Formula	Case	Method	Remark	Result
amorphous indium gallium oxide with an atomic In:Ga ratio of 1:5	O atom (bonded to 3 Ga at 1.82 to 1.90 Å) (the lower in coupling of 2 such), no defects, quench #4	HSE06 on r2SCAN geometries	such values missed their lab check; a learned potential made the glass	¹⁷O quadrupole coupling C_Q (eQV_zz/h) 4.13 MHz
non-crystalline In–Ga–Zn oxide with [In]:[Ga]:[Zn] = 1:1:2	O atom (bonded to 4 Zn at 1.94 to 2.06 Å), no defects, quench #7	r2SCAN	such values missed their lab check; a learned potential made the glass	¹⁷O quadrupole coupling C_Q (eQV_zz/h) 2.92 MHz; asymmetry parameter of the nuclear quadrupole interaction 0.78
non-crystalline In–Ga–Zn oxide with [In]:[Ga]:[Zn] = 5:1:6	O atom (bonded to 2 In and 1 Zn; to 3 In and 1 Zn without the defect; 2.80 Å from the defect) at an O vacancy with one H 2.4 Å away (charge -1; as H on metal; the missing O was bonded to 1 In and 2 Zn; the metals nearest to the vacant site are Zn at 1.5 Å, Zn at 1.6 Å, In at 2.4 Å, Zn at 2.8 Å and Zn at 2.9 Å)	r2SCAN	such values missed their lab check; a learned potential made the glass; it may ionize in a larger cell; metals trap two of the electrons, and in HSE06 such forms are almost never as stable as charge +1; the sign means little, as η is near 1	¹⁷O quadrupole coupling C_Q (eQV_zz/h) 2.26 MHz; asymmetry parameter of the nuclear quadrupole interaction 0.90
non-crystalline In–Ga–Zn oxide with [In]:[Ga]:[Zn] = 2:3:1	O atom (bonded to 2 In and 1 Ga; 2.18 Å from the defect) at interstitial H (charge +1; as a hydroxyl; nearest metals Ga at 2.4 Å, Ga at 2.5 Å, Ga at 2.9 Å, Ga at 2.9 Å and In at 3.4 Å)	LAK on r2SCAN geometries	such values missed their lab check; a learned potential made the glass	¹⁷O quadrupole coupling C_Q (eQV_zz/h) 3.27 MHz
amorphous In-Zn oxide (In:Zn = 5:1)	O atom (bonded to 2 In and 1 Zn at 1.92 to 2.12 Å), defect-free, quenched sample 5	r2SCAN	such values missed their lab check; a learned potential made the glass	¹⁷O quadrupole coupling C_Q (eQV_zz/h) 3.85 MHz; asymmetry parameter of the nuclear quadrupole interaction 0.65
amorphous indium zinc oxide with an atomic In:Zn ratio of 2:1	O atom (bonded to 3 In and 1 Zn; to 2 In and 2 Zn without the defect; 2.80 Å from the defect) at an O vacancy holding one H (charge -1; as H on metal; the missing O was bonded to 2 In and 2 Zn; nearest metals Zn at 1.8 Å, In at 1.8 Å, Zn at 2.3 Å, In at 2.3 Å and Zn at 3.3 Å)	HSE06 on r2SCAN geometries	such values missed their lab check; a learned potential made the glass; the structure isn't a minimum in HSE06; it may ionize in a larger cell; metals trap two of the electrons, and in HSE06 such forms are almost never as stable as charge +1	¹⁷O quadrupole coupling C_Q (eQV_zz/h) 3.24 MHz
amorphous In-Ga oxide (In:Ga = 2:1)	O atom (bonded to 2 In and 1 Ga at 1.82 to 2.08 Å), defect-free, quenched sample 8	HSE06 on r2SCAN geometries	such values missed their lab check; a learned potential made the glass	¹⁷O quadrupole coupling C_Q (eQV_zz/h) 6.06 MHz
amorphous indium gallium oxide with an atomic In:Ga ratio of 1:1	O atom (bonded to 3 In and 1 Ga at 1.97 to 2.20 Å), no defects, quench #8	r2SCAN	such values missed their lab check; a learned potential made the glass	¹⁷O quadrupole coupling C_Q (eQV_zz/h) -2.23 MHz; asymmetry parameter of the nuclear quadrupole interaction 0.34